- Sn$_2$In$_2$Ca [Cmcm]: r²SCAN N(E$_F$) including spin-orbit coupling 0.53 per eV per atom